DFT results

[BEEF-vdW on rescaled rev-vdW-DF2 geometries] substitutional C at a top-layer Si site of the Si-terminated NbSi2(10-12) surface, structural relaxation displaces carbon from the site (remark: the same calculation in rev-vdW-DF2 missed its lab check on pure metals): substitution energy (C taken from gaseous CH4 minus 2 H2, Si returned to solid Si) = 3.03 eV, segregation energy (from the like site 4.1 Å deep, negative if this site is favored) = -1.34 eV
[BEEF-vdW on rescaled rev-vdW-DF2 geometries] Mo in place of one Si atom in the top plane of the Ru/Si-terminated CsCl-type RuSi(110) surface (remark: the same calculation in rev-vdW-DF2 missed its lab check on pure metals): substitution energy (Mo taken from solid Mo, Si returned to solid Si) = 1.84 eV, segregation energy (from the like site 4.2 Å deep, negative if this site is favored) = -0.35 eV